Computed values

Calculations on the Mössbauer signal from 119Sn nuclei in Ca6Zn2Sn (space group Immm, no. 71) with r2SCAN yield an average Mössbauer isomer shift (IS) referenced to CaSnO3 or SnO2 of 1.90 mm/s.
With r²SCAN+rVV10, we obtain for Cs3InU3S8 (space group R-3m) a net spin moment of 0.5 μB/atom.
Calculations on Ba2RhSb (space group Amm2, no. 38) with r²SCAN+rVV10 yield a Fermi-level DOS including spin-orbit effects of 0.26 per eV per atom.
Calculations on YFe6Ge6 (space group Immm) with r2SCAN yield an E_form of -0.2 eV/atom.
Calculations on CeRhPbH2 (space group P63/mmc, no. 194) with r2SCAN yield a λ at the reflectance dip of 570 nm and a reflectance at the local minimum of the reflection spectrum of 30 %.
With r2SCAN, we obtain for Sc3Co8Zn (space group R3m) a Bader partial charge averaged over Sc sites of 1.50 e, a Bader partial charge averaged over Co sites of -0.56 e and a Bader partial charge averaged over Zn sites of 0.01 e.
With r²SCAN + SOC, we obtain for TaNbFe4 (space group F-43m, no. 216) a magnetic polarization J (spin only) of 1.23 T.
Calculations on X2-Sc2SiO5 with r2SCAN yield a Sc 3d orbital occupancy per atom of 1.1, a VBM-referenced center of mass of the occupied Sc 3d partial DOS of -2.35 eV, a Si 3p orbital occupancy per atom of 0.9, a VBM-referenced center of mass of the occupied Si 3p partial DOS of -3.81 eV, an O 2p orbital occupancy per atom of 5.1 and a VBM-referenced center of mass of the occupied O 2p partial DOS of -2.04 eV.